Calculated properties

With hybrid DFT (HSE06), we obtain for a technetium substitutional on hafnium in m-hafnia (N↑ − N↓ equivalent to 2 μB at q = -1 and 1 μB at q = -2) (remark: such energies were too low in their lab check) a vertical photoionization energy (electron release from charge -2) of 1.70 eV.
With hybrid DFT (HSE06), we obtain for a platinum-for-hafnium substitution (Pt$_{Hf}$) in ZrHfO$_{4}$ in Pc, monoclinic (M$_{tot}$ = 0 μ_B at q = -2, M$_{tot}$ = 1 μ_B at q = -3, metastable state at q = -2) (remark: it has rearranged away from the named sites; one charge is never the lowest (negative U); such energies were too low in their lab check) a vertical photoionization energy (electron release from charge -3) of 3.26 eV.
Calculations on an iridium interstitial defect (Ir$_{i}$) in β-Si$_{3}$N$_{4}$ (net spin moment: 0 μB for charge -1, 1 μB for charge -2) with hybrid DFT (HSE06) (remark: one charge is never the lowest (negative U); such energies were too low in their lab check) yield a vertical photoionization energy (electron release from charge -2) of 2.32 eV and a vertical emission energy if radiative (hole capture at charge -2) of 3.45 eV.
With DFT (r2SCAN), we obtain for a chromium-for-indium substitution (Cr$_{In}$) in bixbyite In$_{2}$O$_{3}$ in Ia-3, cubic (In site in a shell of 6 O, mean radius 2.19 Å, charge states +1 and 0 with net moments of 2 μB and 3 μB respectively, the 0 state being metastable) (remark: such energies were too low in their lab check) a vertical photoionization energy (electron release from charge 0) of 1.28 eV.
With hybrid DFT (HSE06), we obtain for Si on Zr's site in monoclinic ZrO2 in P21/c (net spin 1 μB at charge +1 and 0 μB at charge 0, in a metastable form at charge +1) (remark: the host also self-traps holes; such energies were too low in their lab check) a vertical photoionization energy (hole release from charge +1) of 2.29 eV.
With hybrid DFT (HSE06), we obtain for a sulfur–vacancy defect pair (S$_{O}$–v$_{O}$) in alpha-quartz SiO$_{2}$ in P3$_{2}$21, trigonal (net spin moment: 0 μB for charge 0, 1 μB for charge -1) (remark: the same atoms are lower as another defect; such energies were too low in their lab check) a vertical photoionization energy (electron release from charge -1) of 2.02 eV and a vertical emission energy if radiative (hole capture at charge -1) of 5.80 eV.
With HISS, we obtain for a vacancy–hydrogen defect pair (v$_{O}$–H$_{i}$) in β-Ga$_{2}$O$_{3}$ (O site in a shell of 3 Ga, mean radius 1.91 Å, charge states +3 and +2 with net moments of 0 μB and 1 μB respectively, the +3 state being metastable) (remark: it has rearranged away from the named sites; one charge is never the lowest (negative U); the pair isn't bound at some charges; such values missed their lab check) a vertical photoionization energy (electron release from charge +2) of 4.41 eV.